## In₃Se₄(110) (space group C2/m, no. 12), slab thickness = 7.6 Å
GGA-PBEsol results
surface energy: 0.25 J m-2

## Hf₂ZrNbN₄(100) (space group I-4m2, no. 119), slab thickness = 9.0 Å
GGA-PBEsol results
surface energy: 1.67 J m-2

## CuIrS₂(010) (space group P2₁/m, no. 11), slab thickness = 12.5 Å
vdW-DF2 results
remark: doubtful: it includes the strain energy of another functional's geometry
surface energy: 0.89 J m-2

## ZrRuFeSn(110) (space group F-43m, no. 216), slab thickness = 4.4 Å
r²SCAN+rVV10 results
remark: doubtful: it includes the strain energy of another functional's geometry
surface energy: 1.84 J m-2

## BaSr₃Pd(100) (space group I4mm, no. 107), slab thickness = 9.1 Å
GGA-PBEsol results
surface energy: 0.41 J m-2

## ZrTi₂Mn(110) (space group P4/mmm, no. 123), slab thickness = 8.5 Å
r²SCAN results
surface energy: 1.98 J m-2

## VCr₂Pt₈(001) (space group Immm, no. 71), slab thickness = 5.8 Å
r²SCAN+rVV10 results
remark: doubtful: it includes the strain energy of another functional's geometry
surface energy: 2.37 J m-2

## Sn₄Bi₂P(10-11) (space group R-3m, no. 166), slab thickness = 11.0 Å
r²SCAN results
surface energy: 0.41 J m-2